Q: What does r²SCAN+rVV10 give for a surface Co atom (bonded to 9 Co, and to Al of the adsorbate; level with the adsorbate-free surface's top heavy atom; one of 3 alike) beside reacted AlMe2Cl (split into CH3Al (on Co), CH3 (on Co) and Cl (on Co)) on bare Co(0001) (coverage 1.19 per nm²) (remark: other products may be lower)?
A: The shortest Co–Co bond length is 2.39 Å, the largest bond length d(Co–Co) is 2.51 Å and the length of the Co-Al bond to the adsorbed species is 2.41 Å.